First-principles data

Cu3Au-type Ni3Pt by LDA (remark: doubtful) -> average electron speed at the Fermi level 2.366 10⁵ m/s